DFT results

Within transition-state theory on rev-vdW-DF2//r2SCAN+rVV10, MoO2Cl2 adsorbed on a full inhibitor layer of 1,3-diisopropylimidazol-2-ylidene (bound by IiPr → C9H15N2* + ½ H2; 1.7 per nm²) on bare TiN(100) (1.78 nm² cell) (remark: not checked against measurements; its electronic state is in doubt; with estimated vibrations) is found to have a Arrhenius activation energy of molecular desorption (400 °C) of 3.26 eV, a log10 of the rate constant of molecular desorption in s⁻¹ (250 °C) of -12.3, a log10 of the rate constant of molecular desorption in s⁻¹ (400 °C) of -5.3 and a log10 of the rate constant of molecular desorption in s⁻¹ (550 °C) of -0.9.